DFT results

| formula | space group | system | functional | remark | result |
|---|---|---|---|---|---|
| K3CdH5 | I4/mcm | - | DFT (PBEsol) | - | bulk modulus B0 17 GPa |
| Y6Si2SbTe3 | P-1 | point defect In_Si, sublattice concentration 1/6 | optB88-vdW | doubtful: it includes the strain energy of another functional's geometry | substitution energy E_sub 1.37 eV |
| Au5Zn4Ge (110) | P4/mmm | 9.1 Å thin film | HISS | - | vacuum work function 4.83 eV |
| FeRu4Co4Ni | P4/m | - | BLYP | - | density of states within about 0.4 eV of the Fermi energy 1.355 states/eV per atom; electron spin polarization in an energy window around EF -13.24 %; highest spin moment of any atom 2.635 Bohr magnetons |
| FrPbSb | C2/m | - | r2SCAN meta-GGA | - | a 14.58 Å; b lattice parameter 4.639 Å; unit-cell edge length c 9.290 Å; ρ 6.809 g/cc; average distance from each atom to its closest neighbor 3.366 Å; β (conventional cell) 121.0 ° |
| Ca4Au5Si3 | Cm | Ge substituting for Si (site 3 of 3), 1 in 9 | DFT (PBEsol) | - | substitution energy E_sub -0.09 eV |
| Rh4Co | C2/m | - | r2SCAN-L | - | density of states within about 0.2 eV of the Fermi energy 1.300 states/eV per atom; electron spin polarization in an energy window around EF -5.44 %; highest spin moment of any atom 1.758 Bohr magnetons |
| Y3Sc2AlIn2N8 | P2/m | - | DFT (PBEsol) | - | mean Sc–neighbor distance (6 nearest neighbors) 2.319 Å; mean Al–neighbor distance (6 nearest neighbors) 2.229 Å |